Q: What does ωB97M-V//r2SCAN+rVV10 with a CCSD(T) cluster correction give for the etch step (*Si)2(*SiH)SiH + CF2(g) → (*Si)(*SiH)SiH-CF2-*Si (CF2 inserting into the Si-Si back bond) on Si(100)-(2×1):H with one H on each dimer atom (1.18 nm² cell) (remark: not checked against measurements)?
A: The adsorption energy before reaction (negative if bound) is -0.20 eV and the reaction energy (from the separated reactants to the product) is -1.57 eV.